| crystal | case | functional | remark | removal energy (at the easiest site found, with any ligands taken from the surface) [eV] |
|---|---|---|---|---|
| initially bare Ge(100), with buckled dimers (p(2×2)), after adsorbing 6.3 H per nm² | removal of one surface atom as GeH2(g), 1.28 nm² cell | HSE06//r2SCAN+rVV10 | not checked against measurements; an upper bound | 5.02 |